Computed values

3R-moly disulfide (#160) by PBE+D3(BJ) => lattice parameter a 3.152 Å, unit cell dimension c 17.96 Å, ρ_calc 5.160 g/cm³, average nearest-neighbor distance 2.399 Å, S–neighbour distance averaged over the 3 closest atoms 2.399 Å [lab value: a = 3.16, c = 18.45 Å (rhombohedral), density 5.0098 g/cm³ (3R, single crystal)]
ordered Ge1.5Si1.5N4 (#166), B on the Ge site (6-fold site), 1 in 6 by DFT-PBEsol => lattice parameter a 5.590 Å, unit cell dimension c 13.64 Å, average bond length at the dopant site (6 nearest neighbors) 1.921 Å, per-atom volume change ΔV/V_0 -2.339 %
In4GaAlAsP5 (#8) by PET-OMAD-S (machine-learned potential) => v_L (polycrystal) 4.961 km s⁻¹, v_t (polycrystal) 2.692 km s⁻¹, Debye temperature (elastic) 309.9 K
(111) cuprite red copper oxide surface, 9.8 Å film by PET-MAD-S 1.6 (machine-learned potential) => surface energy 0.98 J m-2
CrNbO4 (chromium orthoniobate) (#119) by DFT (LDA) => average DOS within approximately ±0.4 eV of the Fermi level 0.215 states/eV per atom, spin polarization around the Fermi energy 78.30 %, largest atomic spin magnetic moment 2.239 Bohr magnetons
WSSe, neutral Se vacancy in a sheet, 36-atom cell by DFT (r2SCAN) (remark: doubtful) => ionisation energy 5.93 eV
HfTiN2 (P4/mmm), P substituting for N (next to 2 Hf and 4 Ti), 25% P by DFT (r2SCAN) => average DOS within approximately ±0.4 eV of the Fermi level 0.473 states/eV per atom
HfPt2S6 (#12), sheet, 1 layer by PBE+D3(BJ) => ionisation energy 6.03 eV
CdI2-type anhydrous magnesium chloride, sheet, 3 layers by PBE0 => computed direct gap E_g,dir 7.749 eV [lab value: bulk MgCl2 (R-3m): band gap 9.2 eV]
HfZr4C2N3 (Cm), O substituting for C (next to 2 Hf and 4 Zr), 1 in 6 by DFT-PBEsol (remark: doubtful: it includes the strain energy of another functional's geometry) => substitution energy E_sub -3.37 eV
(001) alpha-aluminium surface, 4.0 Å film by DFT (r2SCAN) => average DOS within approximately ±0.2 eV of the Fermi level 0.477 states/eV per atom
(010) TiGeO4 surface (#65), 9.6 Å film by DFT (LDA) => ionisation energy 7.74 eV
InGaAl2O6 (R3), Si substituting for Al (site 2 of 2), 1 in 8 by DFT-PBE (remark: doubtful: it includes the strain energy of another functional's geometry) => substitution energy E_sub 2.96 eV
InGaSe2, Pb substituting for In in a sheet, 1 in 8 by HSE06@PBE (remark: doubtful) => ionisation energy 4.96 eV
2H-SnS2 (P-3m1), sheet, 1 layer by PBE0@PBE => computed energy gap 3.10 eV [lab value: SnS2 (P-3m1): band gap 2.27 eV (monolayer)]
(010) GeSi2N4 surface (#11), 5.9 Å film by HSE06@PBE => computed direct gap E_g,dir 2.865 eV
L12 MnNi3 (Pm-3m), (111) surface, 8.2 Å film by DFT (LDA) (remark: doubtful: it includes the strain energy of another functional's geometry) => surface energy 2.60 J m-2
Ag4TiS4 (#121) by DFT-PBEsol => Debye temperature (elastic) 195.1 K
(110) CoNiAl2 surface (#123), 4.1 Å film by DFT (LDA) (remark: doubtful: it includes the strain energy of another functional's geometry) => surface energy 2.32 J m-2
Pd2PtCo3O6, (100) film, about 13 Å thick (on the ordered crystal's own axes), with S for the outermost O by DFT-PBE => computed energy gap 0.00 eV
Co2Ni2Cu3Pd (Pmm2) by SevenNet-l3i5 (machine-learned potential) => incompressibility 197 GPa
Zr3NbN4 (#139) by r²SCAN+rVV10 => average DOS within approximately ±0.4 eV of the Fermi level 0.398 states/eV per atom
ThHg2 (#194) by DFT-PBEsol => average DOS within approximately ±0.4 eV of the Fermi level 0.593 states/eV per atom
Li3FeF6 (trilithium hexafluoroferrate) (#162), neutral Li vacancy (site 1 of 2), 30-atom cell by WC => total spin moment m_s of the cell 14 Bohr magnetons, largest atomic spin magnetic moment 3.833 Bohr magnetons